Computed values

According to r2SCAN meta-GGA, a single H substituting for one O in amorphous In–Si oxide of composition In:Si = 14:1 (avg. over sites) (remark: a learned potential made the glass; not checked against measurements) has a reaction energy (eV/H) for vacancy filling from gaseous H2, empty q = +2, filled q = +1, Fermi level pinned at the CBM, negative = favorable of 0.28 eV. According to HSE06 hybrid DFT, a single H substituting for one O in amorphous Sn–Zn oxide of composition Sn:Zn = 1:1 (avg. over sites) (remark: a learned potential made the glass; not checked against measurements) has a reaction energy (eV/H) for vacancy filling from gaseous H2, empty q = 0, filled q = +1, Fermi level pinned at the CBM, negative = favorable of -0.10 eV and a reaction energy (eV/H) for vacancy filling from gaseous H2, empty q = +2, filled q = +1, Fermi level pinned at the CBM, negative = favorable of -0.43 eV. According to HSE06 (relaxed in HSE06), two H trapped at one O vacancy in amorphous Ga–Zn–O with an Ga:Zn cation ratio of 1:5 (avg. over sites) (remark: a learned potential made the glass; not checked against measurements) has a reaction energy (eV/H) for vacancy filling from gaseous H2, empty q = 0, filled q = 0, Fermi level pinned at the CBM, negative = favorable of -0.10 eV and a reaction energy (eV/H) for vacancy filling from gaseous H2, empty q = +2, filled q = 0, Fermi level pinned at the CBM, negative = favorable of -0.55 eV.